Calculated properties

r²SCAN run on orthorhombic perovskite yttrium scandate(100) surface, 2 O termination above YO, from the bulk band edges finished: valence band maximum below the vacuum level = 6.40 eV
r²SCAN run on cubic Y3Au3Sb4(100) surface (I-43d), a half layer of Y2Au2 termination above 2 Sb, from the bulk band edges finished: valence band maximum below the vacuum level = 4.63 eV
r²SCAN with HSE06 band edges run on Zn3GaAlSe6 (R3), Zn vacancy finished: (2+/0) thermodynamic transition level above the valence band edge = 0.01 eV, (2+/0) thermodynamic transition level below the conduction band edge = 2.57 eV, (0/1-) thermodynamic transition level above the valence band edge = 0.74 eV, (0/1-) thermodynamic transition level below the conduction band edge = 1.84 eV, (1-/2-) thermodynamic transition level above the valence band edge = 1.47 eV, (1-/2-) thermodynamic transition level below the conduction band edge = 1.11 eV
r²SCAN run on orthorhombic Si2N2O (disilicon dinitride oxide) (Cmc21), antisite O on the N sublattice adjacent to a vacant Si site (remark: O_N–v_Si can rearrange into a lower defect; the host may rearrange around v_Si(-2); v_Si can rearrange into a lower defect) finished: pair binding energy (O_N^{•} + Va_Si′′ ⇌ (O_N–Va_Si)′, energy released on pairing) = 3.63 eV
r²SCAN with HSE06 band edges run on orthorhombic Li2CdSiS4 (Pmn21), vacant Si site, at the allowed chemical potentials that minimize its formation energy (remark: further charges may be stable) finished: formation energy at the VBM for charge state -3 = 9.99 eV, formation energy at the VBM for charge state -4 = 13.41 eV
r²SCAN+rVV10 with HSE06 band edges run on Au2O(SeO3)2 (Pba2), S on O's site, site 2a at 0 0 0.69 (remark: further charges may be stable) finished: (2+/0) thermodynamic transition level above the valence band edge = 0.57 eV, (2+/0) thermodynamic transition level below the conduction band edge = 2.43 eV
r²SCAN with HSE06 band edges run on ScAl7N8 (Cm), Mg on Al's site, site 2a at 0.51 0 0.01, in the growth that favours it most (remark: further charges may be stable) finished: energy of defect formation with the Fermi level at the gap centre = 0.28 eV
r²SCAN+rVV10 with HSE06 band edges run on LaSb3Te6 (P21/m), N on Te's site, site 2e at 0.6 0.25 0.92 finished: (0/1-) thermodynamic transition level above the valence band edge = 0.01 eV, (0/1-) thermodynamic transition level below the conduction band edge = 0.83 eV
r²SCAN run on rhombohedral Mg2MnTi3S8(0001) surface (R-3m), a half layer of Mn termination above Mg finished: average surface stress (fxx + fyy)/2 (positive in tension) = 1.2 N/m
r²SCAN run on orthorhombic Co2AlB2(010) surface (Cmmm), a half layer of Al termination above Co finished: surface energy γ = 2.08 J m⁻²
r²SCAN+rVV10 with HSE06 band edges run on chalcopyrite silver gallium selenide (I-42d), F substitutional on Se, at the allowed chemical potentials that minimize its formation energy finished: energy of defect formation with the Fermi level at the gap centre = 1.49 eV
r²SCAN run on D03 Fe3Ga(111) surface, Fe termination above Ga finished: work function φ = 3.87 eV
r²SCAN run on La2Ni5B4 (C2/m), (110) surface, ending in B over Ni finished: surface energy γ = 1.66 J m⁻²
r²SCAN with HSE06 band edges run on stannite copper zinc silicon sulfide (I-42m), H interstitial finished: ZPL energy for hole capture by the 0 charge state = 1.53 eV, lattice relaxation energy for hole capture by the 0 charge state = 1.27 eV
r²SCAN with HSE06 band edges run on γ-tellurium dioxide, Cu interstitial finished: no. of unpaired electrons for defect charge +3 = 0.00, no. of unpaired electrons for defect charge +2 = 1, no. of unpaired electrons for defect charge +1 = 0.00, no. of unpaired electrons for defect charge -1 = 0.00
HSE run on orthorhombic Ca2SnO4 (calcium orthostannate) (Imma), N substitutional on O, site multiplicity 8, Wyckoff letter h, frac. coords 0 0.04 0.25 finished: (0/1-) thermodynamic transition level above the valence band edge = 2.33 eV, (0/1-) thermodynamic transition level below the conduction band edge = 1.41 eV